## ScPS2 [C2/c]
LDA results
remark: doubtful: it includes the strain energy of another functional's geometry
formation enthalpy: -1.06 eV/atom

## Ru2RhNi2Co5 [R-3m]
r2SCAN-L results
remark: doubtful: it includes the strain energy of another functional's geometry
formation enthalpy: 0.19 eV/atom

## BaCl2HgO2Pb [Cm]
rSCAN results
remark: doubtful: it includes the strain energy of another functional's geometry
formation enthalpy: -1.76 eV/atom

## As3CdCsO6 [R3]
LDA results
remark: doubtful: it includes the strain energy of another functional's geometry
formation enthalpy: -1.42 eV/atom

## Nb2Sn3Te10 [P-3m1]
HSE results
remark: doubtful: it includes the strain energy of another functional's geometry
formation enthalpy: -0.21 eV/atom

## Al6As7B [R3m]
GGA-PBEsol results
formation enthalpy: -0.27 eV/atom

## PbTi2SnO6 [Fm-3m]
GGA-PBEsol results
formation enthalpy: -2.34 eV/atom

## MgSr [Pm-3m]
MS-B86bl results
formation enthalpy: -0.03 eV/atom

## MnFeAu4Ga2 [P4/mmm]
GGA-PBEsol results
formation enthalpy: -0.02 eV/atom

## NbPt2Co [P4/mmm]
LDA results
remark: doubtful: it includes the strain energy of another functional's geometry
formation enthalpy: -0.51 eV/atom

## indium selenide bromide [P3m1]
OFR2 results
remark: doubtful: it includes the strain energy of another functional's geometry
formation enthalpy: -0.84 eV/atom

## Co7Cu5 [P3m1]
GGA-PBEsol results
formation enthalpy: 0.08 eV/atom